Simulation summary

Calculations on Al1 Au1 [P2₁3] with r2SCAN yield a formation energy of -0.3 eV per atom. Measurements on Al1 Au1 (phase not stated) find a formation enthalpy of -77.4 kJ/mol, or -0.401 eV/atom (assumed ordered).
With r2SCAN+rVV10, we obtain for O8 S3 [Cm] a formation energy of -1.1 eV per atom.